{"formula": "wurtzite BN", "case": "temperature: 300", "xc": "HSE06", "largest principal value of the lattice thermal conductivity tensor at room temperature (HSE06, phonon BTE) [W/(m·K)]": 793.32, "average isotopically pure lattice thermal conductivity at room temperature (BTE, HSE06) [W/(m·K)]": 1472.42, "four-phonon scattering fraction for heat-carrying phonons at room temperature (BTE, HSE06) [%]": 0.5, "cutoff MFP giving half of the total lattice thermal conductivity at room temperature by the BTE with the HSE06 hybrid functional [nm]": 342.7, "aa component of the lattice thermal conductivity tensor at room temperature (phonon Boltzmann equation, DFT-HSE06) [W/(m·K)]": 793.32, "lattice thermal conductivity along the b axis at room temperature from the Boltzmann transport equation with HSE06 [W/(m·K)]": 793.32, "measured": "BN (hexagonal, P63/mmc): thermal conductivity 400 W/(m K) (in the basal plane, 298 K, bulk, approximate)"}
{"formula": "Ir2S3", "sg": "Pbcn", "case": "temperature: 300", "xc": "HSE06", "largest principal value of the lattice thermal conductivity tensor at room temperature (HSE06, phonon BTE) [W/(m·K)]": 46.16, "average isotopically pure lattice thermal conductivity at room temperature (BTE, HSE06) [W/(m·K)]": 42.16, "four-phonon scattering fraction for heat-carrying phonons at room temperature (BTE, HSE06) [%]": 3.1, "cutoff MFP giving half of the total lattice thermal conductivity at room temperature by the BTE with the HSE06 hybrid functional [nm]": 176.3, "aa component of the lattice thermal conductivity tensor at room temperature (phonon Boltzmann equation, DFT-HSE06) [W/(m·K)]": 32.79, "lattice thermal conductivity along the b axis at room temperature from the Boltzmann transport equation with HSE06 [W/(m·K)]": 46.16}
{"formula": "2H-SiC", "sg": "#186", "case": "temperature: 300", "xc": "HSE06", "largest principal value of the lattice thermal conductivity tensor at room temperature (HSE06, phonon BTE) [W/(m·K)]": 554.31, "average isotopically pure lattice thermal conductivity at room temperature (BTE, HSE06) [W/(m·K)]": 602.37, "four-phonon scattering fraction for heat-carrying phonons at room temperature (BTE, HSE06) [%]": 1.2, "cutoff MFP giving half of the total lattice thermal conductivity at room temperature by the BTE with the HSE06 hybrid functional [nm]": 1121.2, "aa component of the lattice thermal conductivity tensor at room temperature (phonon Boltzmann equation, DFT-HSE06) [W/(m·K)]": 554.31, "lattice thermal conductivity along the b axis at room temperature from the Boltzmann transport equation with HSE06 [W/(m·K)]": 554.31, "measured": "SiC (6H, P63mc): thermal conductivity 4.9 W/(cm K) (in the basal plane, 298 K)"}
{"formula": "monazite-type VNdO₄", "case": "temperature: 300", "xc": "HSE06", "largest principal value of the lattice thermal conductivity tensor at room temperature (HSE06, phonon BTE) [W/(m·K)]": 2.24, "average isotopically pure lattice thermal conductivity at room temperature (BTE, HSE06) [W/(m·K)]": 2.10, "four-phonon scattering fraction for heat-carrying phonons at room temperature (BTE, HSE06) [%]": 9.8, "cutoff MFP giving half of the total lattice thermal conductivity at room temperature by the BTE with the HSE06 hybrid functional [nm]": 9.1, "aa component of the lattice thermal conductivity tensor at room temperature (phonon Boltzmann equation, DFT-HSE06) [W/(m·K)]": 1.89, "lattice thermal conductivity along the b axis at room temperature from the Boltzmann transport equation with HSE06 [W/(m·K)]": 2.18}
{"formula": "GaAlF6", "sg": "R-3", "case": "temperature: 300", "xc": "HSE06", "largest principal value of the lattice thermal conductivity tensor at room temperature (HSE06, phonon BTE) [W/(m·K)]": 10.09, "average isotopically pure lattice thermal conductivity at room temperature (BTE, HSE06) [W/(m·K)]": 8.59, "four-phonon scattering fraction for heat-carrying phonons at room temperature (BTE, HSE06) [%]": 9.6, "cutoff MFP giving half of the total lattice thermal conductivity at room temperature by the BTE with the HSE06 hybrid functional [nm]": 9.3, "aa component of the lattice thermal conductivity tensor at room temperature (phonon Boltzmann equation, DFT-HSE06) [W/(m·K)]": 7.82, "lattice thermal conductivity along the b axis at room temperature from the Boltzmann transport equation with HSE06 [W/(m·K)]": 7.82}
{"formula": "Sc₂CaO₄", "sg": "#62", "xc": "HSE06", "largest principal value of the lattice thermal conductivity tensor at room temperature (HSE06, phonon BTE) [W/(m·K)]": 11.02}
{"formula": "BiNiLa", "sg": "#216", "case": "temperature: 300", "xc": "HSE06", "largest principal value of the lattice thermal conductivity tensor at room temperature (HSE06, phonon BTE) [W/(m·K)]": 4.56, "average isotopically pure lattice thermal conductivity at room temperature (BTE, HSE06) [W/(m·K)]": 4.58, "HSE06 four-phonon scattering fraction for heat-carrying modes at room temperature [%]": 17, "cutoff MFP giving half of the total lattice thermal conductivity at room temperature by the BTE with the HSE06 hybrid functional [nm]": 16.0, "aa component of the lattice thermal conductivity tensor at room temperature (phonon Boltzmann equation, DFT-HSE06) [W/(m·K)]": 4.56, "lattice thermal conductivity along the b axis at room temperature from the Boltzmann transport equation with HSE06 [W/(m·K)]": 4.56}
{"formula": "rock-salt MgS", "sg": "Fm-3m", "case": "temperature: 300", "xc": "HSE06", "largest principal value of the lattice thermal conductivity tensor at room temperature (HSE06, phonon BTE) [W/(m·K)]": 15.76, "average isotopically pure lattice thermal conductivity at room temperature (BTE, HSE06) [W/(m·K)]": 16.48, "four-phonon scattering fraction for heat-carrying phonons at room temperature (BTE, HSE06) [%]": 20.6, "cutoff MFP giving half of the total lattice thermal conductivity at room temperature by the BTE with the HSE06 hybrid functional [nm]": 16.9, "aa component of the lattice thermal conductivity tensor at room temperature (phonon Boltzmann equation, DFT-HSE06) [W/(m·K)]": 15.76, "lattice thermal conductivity along the b axis at room temperature from the Boltzmann transport equation with HSE06 [W/(m·K)]": 15.76}
{"formula": "BeNa₂K₂P₂", "sg": "#12", "case": "temperature: 300", "xc": "HSE06", "largest principal value of the lattice thermal conductivity tensor at room temperature (HSE06, phonon BTE) [W/(m·K)]": 2.08, "average isotopically pure lattice thermal conductivity at room temperature (BTE, HSE06) [W/(m·K)]": 1.79, "four-phonon scattering fraction for heat-carrying phonons at room temperature (BTE, HSE06) [%]": 11.0, "cutoff MFP giving half of the total lattice thermal conductivity at room temperature by the BTE with the HSE06 hybrid functional [nm]": 16.1, "aa component of the lattice thermal conductivity tensor at room temperature (phonon Boltzmann equation, DFT-HSE06) [W/(m·K)]": 1.49, "lattice thermal conductivity along the b axis at room temperature from the Boltzmann transport equation with HSE06 [W/(m·K)]": 2.08}
{"formula": "SnZrO₄", "sg": "#47", "case": "temperature: 300", "xc": "HSE06", "largest principal value of the lattice thermal conductivity tensor at room temperature (HSE06, phonon BTE) [W/(m·K)]": 32.28, "average isotopically pure lattice thermal conductivity at room temperature (BTE, HSE06) [W/(m·K)]": 25.79, "four-phonon scattering fraction for heat-carrying phonons at room temperature (BTE, HSE06) [%]": 4.6, "cutoff MFP giving half of the total lattice thermal conductivity at room temperature by the BTE with the HSE06 hybrid functional [nm]": 50.4, "aa component of the lattice thermal conductivity tensor at room temperature (phonon Boltzmann equation, DFT-HSE06) [W/(m·K)]": 21.78, "lattice thermal conductivity along the b axis at room temperature from the Boltzmann transport equation with HSE06 [W/(m·K)]": 21.17}
{"formula": "ilmenite-type MgSnO3", "sg": "R-3", "case": "temperature: 300", "xc": "HSE06", "largest principal value of the lattice thermal conductivity tensor at room temperature (HSE06, phonon BTE) [W/(m·K)]": 13.43, "average isotopically pure lattice thermal conductivity at room temperature (BTE, HSE06) [W/(m·K)]": 13.39, "four-phonon scattering fraction for heat-carrying phonons at room temperature (BTE, HSE06) [%]": 3.8, "cutoff MFP giving half of the total lattice thermal conductivity at room temperature by the BTE with the HSE06 hybrid functional [nm]": 85.5, "aa component of the lattice thermal conductivity tensor at room temperature (phonon Boltzmann equation, DFT-HSE06) [W/(m·K)]": 13.43, "lattice thermal conductivity along the b axis at room temperature from the Boltzmann transport equation with HSE06 [W/(m·K)]": 13.43, "measured": "MgSnO3 (phase not stated): thermal conductivity 0.0808 W/(cm K) (321.7 K, bulk density 5.18 g/cm3, water absorption 0.26%)"}
{"formula": "4H-GaP", "case": "temperature: 300", "xc": "HSE06", "largest principal value of the lattice thermal conductivity tensor at room temperature (HSE06, phonon BTE) [W/(m·K)]": 102.73, "average isotopically pure lattice thermal conductivity at room temperature (BTE, HSE06) [W/(m·K)]": 106.07, "four-phonon scattering fraction for heat-carrying phonons at room temperature (BTE, HSE06) [%]": 16.4, "cutoff MFP giving half of the total lattice thermal conductivity at room temperature by the BTE with the HSE06 hybrid functional [nm]": 981.7, "aa component of the lattice thermal conductivity tensor at room temperature (phonon Boltzmann equation, DFT-HSE06) [W/(m·K)]": 102.73, "lattice thermal conductivity along the b axis at room temperature from the Boltzmann transport equation with HSE06 [W/(m·K)]": 102.73, "measured": "GaP (cubic, F-43m): thermal conductivity 0.77 W/(cm K) (300 K)"}